First-principles data

low-density a-InGaZnO$_{4}$ (ρ = 4.75 g/cm³), Zn atom (bonded to 4 O at 1.90 to 2.16 Å) (the higher in coupling of 2 such), defect-free, quenched sample 1 by LAK on r2SCAN geometries (remark: such values missed their lab check; a learned potential made the glass) → ⁶⁷Zn C_Q 28.0 MHz
amorphous gallium-zinc oxide (1:2 Ga:Zn), Zn atom (with a share of the trapped electrons; neighbours O at 2.07, 2.07 and 2.15 Å; nearest metal Ga at 2.39 Å; 3.21 Å from the defect) at an O vacancy holding one H (charge -1; as H on metal; the missing O was bonded to 2 Ga and 2 Zn; nearest metals Ga at 1.8 Å, Zn at 2.6 Å, Zn at 2.8 Å, Zn at 3.3 Å and Zn at 3.4 Å) by LAK on r2SCAN geometries (remark: such values missed their lab check; a learned potential made the glass; metals trap two of the electrons, and in HSE06 such forms are almost never as stable as charge +1; includes a lasting rearrangement of the glass) → ⁶⁷Zn C_Q -25.3 MHz, η$_{Q}$ 0.48
amorphous indium-zinc oxide (1:3 In:Zn), Zn atom (bonded to 4 O; 3.82 Å from the defect) at an O vacancy holding one H (charge +1; as H on metal; the missing O was bonded to 1 In and 3 Zn; nearest metals Zn at 1.7 Å, In at 2.1 Å, Zn at 2.2 Å, Zn at 2.5 Å and Zn at 3.1 Å) by LAK on r2SCAN geometries (remark: such values missed their lab check; a learned potential made the glass) → ⁶⁷Zn C_Q -24.8 MHz
amorphous InGaZnO_x (In/Ga/Zn molar ratio 4/2/3), Zn atom (bonded to 4 O; 2.49 Å from the defect) at interstitial H (charge -1; as a hydroxyl; nearest metals Zn at 2.5 Å, Zn at 2.5 Å, In at 2.6 Å, In at 2.9 Å and In at 3.0 Å) by r²SCAN (remark: such values missed their lab check; a learned potential made the glass; it may ionize in a larger cell; metals trap two of the electrons, and in HSE06 such forms are almost never as stable as charge +1) → ⁶⁷Zn C_Q 41.5 MHz, η$_{Q}$ 0.41